Computed values

* AgNi5Te8 (space group #119), neutral V_Ni (4-fold site), 28-atom cell, chemical potentials of the pure elements: LDA ΔEf 0.12 eV
* spinel magnesium indium selenide, neutral V_Mg, 28-atom cell, chemical potentials of the pure elements: r²SCAN ΔEf 4.78 eV
* BaNi2Sn2O7 (space group #139), neutral V_O (6-fold site), 24-atom cell, chemical potentials of the pure elements: r²SCAN (remark: not the ground state; doubtful: it includes the strain energy of another functional's geometry) ΔEf 4.58 eV
* Pb2Cd2S3Te (space group #1), neutral Cd_Pb (next to 5 S and 1 Te), 32-atom cell, chemical potentials of the pure elements: vdW-DF-cx (remark: doubtful: it includes the strain energy of another functional's geometry) ΔEf 0.22 eV
* CuSnSbSe3 (space group #11), neutral Sn_i, 24-atom cell, chemical potentials of the pure elements: SCAN+rVV10 (remark: doubtful: it includes the strain energy of another functional's geometry) ΔEf 0.80 eV
* Ba2SrPt7B2 (space group #12), neutral V_Ba, 36-atom cell, chemical potentials of the pure elements: r²SCAN+rVV10 (remark: doubtful: it includes the strain energy of another functional's geometry) ΔEf 2.48 eV
* nickel carbodiimide (NiCN2) (space group #63), neutral V_Ni, 32-atom cell, chemical potentials of the pure elements: r²SCAN (remark: doubtful: it includes the strain energy of another functional's geometry) ΔEf 2.59 eV
* CaInVF6 (space group P312), neutral O interstitial, 27-atom cell, from the pure elements: r²SCAN (remark: doubtful: it includes the strain energy of another functional's geometry) ΔEf -2.09 eV
* Cd7HgS4Se4 (space group #1), neutral V_Cd (site 3 of 7), 32-atom cell, chemical potentials of the pure elements: PET-MAD-S 1.6 (machine-learned potential) ΔEf 3.74 eV
* Ru2InSn (space group #123), neutral V_In, 32-atom cell, chemical potentials of the pure elements: HSE06 (remark: doubtful: it includes the strain energy of another functional's geometry) ΔEf 3.55 eV
* In4GaBAs6 (space group #1), neutral V_In (site 3 of 4), 36-atom cell, chemical potentials of the pure elements: PET-OMAD-S (machine-learned potential) ΔEf 2.32 eV
* calcium tungsten oxide (CaWO4) (space group #15), neutral V_W, 24-atom cell, chemical potentials of the pure elements: r²SCAN ΔEf 13.58 eV